First-principles data

We ran PBEsol on r2SCAN+rVV10 geometries on a free-standing (110) slab of tetragonal (P42/nmc) Hf₀.₅Zr₀.₅O₂ with 6 cation layers (indexed on a 3.6 × 3.6 × 5.2 Å cell, Hf and Zr in alternate planes, 2×1 cell, bare, held to its symmetry) (remark: not checked against measurements; keeps its phase only while its symmetry is held) and found that its surface energy (mean of both faces) is 1.9 J/m^2, its E_rel (reference: bulk monoclinic P21/c) is 614.8 meV per cation and its abs(E_vac(top face) − E_vac(bottom face)) is 0.00 eV. When the dissociative (e,2e) ionization of gas-phase BCl₃(AsH₃) to AsH₃⁺ and neutral BCl₃ is calculated with CCSD(T)//ωB97X-D3(BJ) (remark: not checked against measurements), the thermodynamic threshold energy at 0 K is 9.63 eV. When a substitutional S atom in Ir is calculated with DFT (r2SCAN) (remark: the same calculation in PBEsol missed its lab check), the minimum principal component of the elastic dipole tensor (positive = expansive) is 5.0 eV, the intermediate eigenvalue of the elastic dipole tensor (positive for lattice expansion) is 5.0 eV and the elastic dipole tensor, max. principal value (> 0 for expansion) is 7.3 eV. When an isolated neutral Pd–Ir atom pair (collision: head-on, energy: CM frame, electronic state: lowest found) is calculated with scalar-relativistic PBE0 (remark: not checked against measurements; lacks spin-orbit coupling, which matters here), the turning-point distance for a collision energy of 1 eV is 1.889 Å, the turning-point distance for a collision energy of 3 eV is 1.807 Å, the turning-point distance for a collision energy of 10 eV is 1.643 Å, the turning-point distance for a collision energy of 30 eV is 1.442 Å and the turning-point distance for a collision energy of 100 eV is 1.193 Å. When C replacing N in c-BN (charge-state-specific ground-state geometry) is calculated with DFT (r2SCAN) (remark: not checked against measurements), the Ω_rel at q = 0 is 2.1 Å^3, the strain derivative of the formation energy in charge state 0 under tensile biaxial strain in the (001) plane is -81 meV/%, the minimum ∂E_form/∂ε over orientations, uniaxial tension along [110] with lateral relaxation, charge state 0 is -54 meV/% and the maximum ∂E_form/∂ε over orientations, uniaxial tension along [110] with lateral relaxation, charge state 0 is -28 meV/%. We ran optB88-vdW//r2SCAN+rVV10 on MoOF4 adsorbed on a-HfO₂ with an OH site density of 6.7 sites/nm² (1.19 nm² surface unit cell) (remark: not checked against measurements; includes a rearrangement of the surface; one patch of a glass that a learned potential made; the adsorbed molecule has a nearly broken bond) and found that its molecular adsorption energy (negative if bound) is -2.20 eV. When CH₃C adsorbed on Al/Sc-terminated Al₃Sc(111) (1.16 nm² surface supercell) is calculated with rev-vdW-DF2 (remark: not checked against measurements; the surface itself rearranges; lies above a mixture of thinner and denser layers in rev-vdW-DF2), the average formation energy per adsorbate with respect to CH₄ and H₂ gases, 7.7 adsorbates/nm² is 2.07 eV. When the recoil ejection of Si from the surface of bare Si(100), with buckled dimers (p(2×2)) (kick along the outward normal to the Si atom, which has 4 Si-Si bonds to the surface and lies 1.46 Å below the highest atom, 1.18 nm² cell at 0 K) is calculated with r2SCAN molecular dynamics (remark: not checked against measurements), the estimated residual outward kinetic energy of Si after escape, for a recoil energy of 10.49 eV is 0.58 eV and the estimated residual outward kinetic energy of Si after escape, for a recoil energy of 11.61 eV is 1.79 eV. We ran r2SCAN ΔSCF on r2SCAN+rVV10 geometries on a C atom (in C2F3O2; bonded to 2 O and C) of reacted CF3COOH (split into C2F3O2 (on Al) and H (on O)) on bare α-Al2O3(0001) (coverage 0.73 per nm²) (remark: not checked against measurements; other products may be lower; less sure, as electrons probably drifted into a level that the hole pulls down) and found that its C 1s BE shift (reference: C attached to C and 2 O in CF₃COOH vapor) is -2.11 eV and its ΔBE_final-state(C 1s) vs. C bonded to 2 O and C in CF₃COOH(g) is -1.73 eV. When the transition state of the gas-phase protolysis SiHCl3 + (CH3)2NNH2 → SiHCl2NHN(CH3)2 + HCl (singlet path) is calculated with ωB97X-D3(BJ), the forming H–Cl bond length is 1.80 Å and the H–Cl Mayer bond order (forming bond) is 0.36. When one HF molecule in amorphous SiO₂ network (passing through a ring of 9 Si and 9 O at one periodic cell's bottleneck, centred 2.19 Å from the nearest atom of the undisturbed structure, closest contact 1.76 Å between H of the gas and O of the glass) is calculated with rev-vdW-DF2 on r2SCAN+rVV10 geometries (remark: not checked against measurements; a learned potential made the glass), the Ea for permeation (highest transition state on the easiest route through the glass vs. the free gas) is 0.22 eV and the diffusion activation energy ED (maximum along the most favourable pathway through the glass, measured from the most stable site) is 0.67 eV. When F in an interstitial position adjacent to a substitutional B atom in Ge (at the experimental lattice parameters, charge state 0) is calculated with DFT (r2SCAN) (remark: such values missed their lab check; one k-point can split like atoms by about 0.3 eV), the initial-state Ge 2p BE shift vs. the perfect crystal (avg. of 3 atoms, 2.4 Å from defect center) is -0.24 eV, the Ge 2p XPS binding energy shift from the pristine host (initial-state approximation, one atom 2.7 Å away from the defect center) is 0.88 eV, the Ge 2p XPS binding energy shift from the pristine host (initial-state approximation, one atom 3.8 Å away from the defect center) is 0.04 eV, the initial-state Ge 2p BE shift vs. the perfect crystal (avg. of 6 atoms, 3.9 Å from defect center) is 0.03 eV, the initial-state Ge 2p BE shift vs. the perfect crystal (avg. of 3 atoms, 4.3 Å from defect center) is -0.13 eV and the Ge 2p XPS binding energy shift from the pristine host (initial-state approximation, one atom 5.0 Å away from the defect center) is -0.08 eV. When the reaction La* + 3 HCOOH(g) → La vacancy holding 3 H + La(HCOO)3(g) at a top La atom (originally bonded to 6 O) on bare hexagonal La2O3(0001) (1.20 nm² cell) is calculated with rev-vdW-DF2//r2SCAN+rVV10 (remark: r2SCAN+rVV10 missed its lab check on which materials etch), the overall energy of reaction per atom etched is -1.25 eV. When hexafluoroacetylacetone (enol) adsorbed on bare anatase TiO2(101) (coverage 0.86 per nm², reacted: split into C5HO2F6 (on Ti) and H (on O), 1 O-H bond opened) is calculated with HSE06-D3//r2SCAN+rVV10 (remark: not checked against measurements; other products may be lower), the adsorption energy of the reacted state relative to the gas-phase molecule (negative if exothermic) is -1.48 eV. When Mg replacing In in bixbyite In₂O₃ (charge -1, on the In site with 6 O at 2.18 Å, atom: O with 3 In at 2.11 to 2.20 Å and 1 Mg at 2.15 Å, 2.1 Å from the defect) is calculated with r2SCAN ΔSCF (remark: such values missed their lab check), the O 1s binding energy shift with respect to the pristine bulk is -0.70 eV, the initial-state contribution to the O 1s core-level shift relative to the perfect crystal is -0.80 eV and the core-hole screening component of the oxygen 1s XPS chemical shift vs. the defect-free crystal is 0.10 eV. We ran r2SCAN with a full core hole on an O atom (of a hydroxyl; neighbours Ga at 1.89 Å (which has 4 O), Zn at 2.04 Å (5 O); H at 1.005 Å; 1.0 Å from the defect) at interstitial H (charge +1; as a hydroxyl; nearest metals Zn at 2.3 Å, Ga at 2.4 Å, Zn at 2.9 Å, Zn at 3.0 Å and In at 3.0 Å) in a-InGaZnO (In:Ga:Zn = 2:1:1) (remark: such values missed their lab check; a learned potential made the glass; the structure isn't a minimum in HSE06) and found that its O K-edge absorption onset shift relative to the same atom without the defect is 1.46 eV and its shift of the intensity-weighted mean energy of the O K-edge absorption vs. the same atom with the defect absent is 1.11 eV. We ran HISS on near-interfacial V_O in an amorphous HfO₂/In₃GaZn₂O₈ bilayer, both layers amorphous (0.5 Å deep in a-In₃GaZn₂O₈, measured from interface 1) (remark: one site in one model; a metastable level in HSE06; the same calculation in HSE06 missed its lab check) and found that its thermodynamic transition level ε(+1/0) relative to the valence band maximum of amorphous In₃GaZn₂O₈ is 1.67 eV. When CH₃C(CH)OH adsorbate on RuAl(100), Al-terminated is calculated with r2SCAN+rVV10//rev-vdW-DF2 (remark: the same calculation in rev-vdW-DF2 missed its lab check; some starts fell apart, so it may be short-lived), the formation energy relative to CH₄(g), H₂O(g) and H₂(g) is 2.95 eV. We ran CCSD(T)//ωB97X-D3(BJ) on the gas-phase electron–SbF₂Cl collision process yielding the SbF₂⁺ fragment ion, a neutral Cl atom and 2 free electrons (remark: not checked against measurements) and found that its thermodynamic threshold energy at 0 K is 12.21 eV. When the reaction N-H* + MoOF4 → N-MoOF3* + HF at a full inhibitor layer of acetic acid (bound by AcOH + NH2* → C2H3O2* + NH3; 4.3 per nm²), less one molecule per cell, on amorphous Si₃N₄, surface groups: 4.3 NH₂/nm² + 4.3 NH/nm² (1.16 nm² surface unit cell) is calculated with r2SCAN+rVV10 (remark: one patch of a glass that a learned potential made; the slab has a lower form), the reacting Mo···N separation at the transition state is 2.01 Å, the shorter of the two N-H distances involved in the reaction at the transition state is 1.32 Å, the reacting N-H distance at the transition state (longer of two) is 3.00 Å, the reacting Mo···F separation at the transition state is 2.29 Å and the reacting H···F separation at the transition state is 1.13 Å. We ran DFT (r2SCAN) on a Zn atom (bonded to 4 O at 1.93 to 2.01 Å) in low-density non-crystalline InGaZnO₄ (mass density 4.75 g/cm³) (melt-quench model no. 4, without defects) (remark: such values missed their lab check; a learned potential made the glass) and found that its C_Q (e²qQ/h) of ⁶⁷Zn is 12.1 MHz and its asymmetry parameter of the nuclear quadrupole interaction is 0.54. When adsorbed Br atom on B-precovered Mo(110), B precoverage 23.2 × 10¹⁴ cm⁻² (1.12 nm² surface supercell) is calculated with r2SCAN+rVV10//rev-vdW-DF2 (remark: the same calculation in rev-vdW-DF2 missed its lab check on clean surfaces), the adsorption energy (negative values indicate binding) is -2.81 eV and the adsorption energy difference from the bare surface (positive if weaker) is 1.43 eV. We ran ωB97M-V//PBE0-D3(BJ) on the gas-phase reaction AlHI2 → AlI + HI (remark: this method missed its lab check on main-group barriers) and found that its single-step activation enthalpy at 298 K is 249.6 kJ mol⁻¹. We ran r2SCAN+rVV10 on one Ni atom on suspended single-layer 1T-ZrS₂ with a closest-spaced pair of V_S, one per face (remark: this method missed its lab check; the empty opening is metastable) and found that its Eb at the lowest-energy site, relative to the free atom (positive = bound) is 5.07 eV, its transition-state energy for penetration relative to the free atom is -3.48 eV, its energy at the most stable site relative to bulk Ni is -0.22 eV, its energy at the through-sheet saddle point with respect to bulk nickel is 1.37 eV, its energy relative to an adatom on the pristine sheet at its deepest site is -0.56 eV and its saddle-point energy for permeation through the sheet, relative to an adatom on the pristine sheet is 1.03 eV. When a Ga atom (bonded to 4 O; 3.52 Å from the defect) at an O vacancy (charge 0; the missing O was bonded to 3 Ga; nearest metals Ga at 1.6 Å, Ga at 1.8 Å, Ga at 2.4 Å, Zn at 2.7 Å and Ga at 3.5 Å) in a-InGaZnO (In:Ga:Zn = 1:2:1) is calculated with HSE06 on r2SCAN geometries (remark: such values missed their lab check; a learned potential made the glass), the gallium-71 quadrupolar coupling C_Q is -17.2 MHz. When a freestanding (1̄11)-oriented monoclinic ZrO₂ (P21/c) thin film with a thickness of 5 cation layers (replacement of 3 O by 2 N at an areal density of 1 per 44 Å² on each face) is calculated with one-shot HSE06 on r2SCAN+rVV10 orbitals and geometries (remark: not checked against measurements; the k-mesh can miss a band edge), the ionisation potential averaged over the two faces is 6.47 eV, the EA (average of both surfaces) is 1.67 eV and the calculated electronic band gap (counting any surface states) is 4.8 eV. We ran HSE06 on r2SCAN+rVV10 geometries on polar orthorhombic (Pca21) Hf0.5Zr0.5O2 with Ca on 3.12% of the cation sites and compensating vacancies on 1.56% of the O sites (clamped to the polar phase's (001) plane at -1% biaxial strain, in its own lowest orientation, one quasi-random Zr16Hf15CaO63 cell) (remark: not checked against measurements) and found that its HOMO offset relative to the polar Pca2_1 film, with levels aligned at the anions is 0.00 eV and its CBM relative to the polar Pca21 film's CBM, anion-aligned is 0.00 eV. We ran hybrid DFT (HSE06) on an O monovacancy in hafnon (HfSiO₄) (N↑ − N↓ equivalent to 0 μB at q = 0 and 1 μB at q = -1) (remark: one charge is never the lowest (negative U); such values missed their lab check) and found that its luminescence band width at 0 K for capture of a hole by the defect with charge -1 is 0.53 eV. When the P6₃mc phase of ZnO with 1.39% of its oxygen atoms replaced by fluorine (5.9×10²⁰ cm⁻³) (periodically repeated neutral dopants, lattice constants fixed at the undoped r2SCAN values, no SOC) is calculated with LAK on r2SCAN geometries (remark: not checked against measurements), the VBM shift upon doping, with host-core alignment is -0.017 eV, the spectral weight PKm(k) of the valence band edge state is 97 %, the fraction of the valence band edge state on fluorine is 0.0 %, the host-core-aligned shift of the conduction band minimum (CBM) with doping is -0.043 eV, the CBM spectral weight is 99 % and the fraction of the conduction band edge state on fluorine is 0.4 %. When a Zn atom (bonded to 4 O; 3.68 Å from the defect) at interstitial H (charge -1; as a hydroxyl; nearest metals Zn at 2.5 Å, Zn at 2.5 Å, In at 2.5 Å, Zn at 2.6 Å and Zn at 2.8 Å) in indium zinc oxide (amorphous, 1 In per 2 Zn) is calculated with LAK on r2SCAN geometries (remark: such values missed their lab check; a learned potential made the glass; metals trap two of the electrons, and in HSE06 such forms are almost never as stable as charge +1), the C_Q (e²qQ/h) of ⁶⁷Zn is -22.8 MHz. We ran ωB97X-D3(BJ) on the reaction of SiCl₄ with CH₃CH(CH₃)OH to form SiCl₃OCH(CH₃)₂ and HCl in the gas phase and found that its entropy of activation at 298 K with respect to the free reactants (singlet channel, 1 bar standard state) is -173.7 J/(mol K) and its ΔZPE‡ (singlet, relative to separated reactants) is -2.4 kJ mol⁻¹. We ran optB88-vdW on rev-vdW-DF2 geometries on an ordered monolayer of the phosphonic acid C11H25O3P (R-PO(OH)2 → RPO3H* + ½ H2, R = undecyl) on clean tungsten (110) surface (molecules packed at 3.54 per nm², 1 to a cell) (remark: not checked against measurements; noisy by about 0.05 eV) and found that its work function of the surface without the monolayer is 5.06 eV.